Simulation summary

1. WVO4 in I41md, +1.5% uniaxial strain along [100]: r2SCAN meta-GGA unit-cell edge length c 5.579 Å, density ρ 7.837 g/cm3, mean nearest-neighbour distance 1.938 Å, minimum first-shell distance around V 1.877 Å, longest V–X distance (X = first-shell neighbor) 2.149 Å, average Poisson strain -0.336 %
2. Zr2TiS4Se2 in Cm: vdW-DF2 (remark: doubtful: it includes the strain energy of another functional's geometry) formation enthalpy -1.55 eV per atom